DFT results

PET-OMat-S+D3(BJ) (machine-learned potential) gives zinc-blende MgTe a relative total energy (P-3m1 phase taken as zero) of -43.69 meV/atom.